Calculated properties

crystal & symmetry & system & theory & result \\
\hline
β-silicon nitride & - & (0001) surface, thickness t = 7.3 Å & r2SCAN & ionization energy 6.02 eV \\
monoclinic SnHf$_2$S$_6$ & No. 12 & - & rev-vdW-DF2 & calculated min. direct gap 1.267 eV \\
orthorhombic WHfO$_4$ & No. 65 & (010) surface, thickness t = 10.4 Å & r2SCAN & average nearest-neighbour interatomic distance 1.981 Å; film thickness measured between the outermost atomic centers 9.399 Å; shortest interatomic distance 1.879 Å \\
ferroelectric lithium tantalate & No. 161 & (11-20) surface, thickness t = 5.2 Å & PBE & electron affinity (EA) 2.47 eV \\